First-principles data

## FeRuNi2Au4 in P4mm, superlattice, 2/2 stacking
DFT-PBEsol results
formation enthalpy: 0.13 eV atom⁻¹

## ZrMoSe4 in Cm
r2SCAN+rVV10 results
remark: doubtful: it includes the strain energy of another functional's geometry
formation enthalpy: -0.97 eV atom⁻¹

## Hf4Au2AlIn in P4/mmm, superlattice, 1/1 stacking
DFT-PBEsol results
formation enthalpy: -0.40 eV atom⁻¹

## CuPdSn in I4/mmm
r2SCAN+SOC results
remark: doubtful: it includes the strain energy of another functional's geometry
formation enthalpy: -0.23 eV atom⁻¹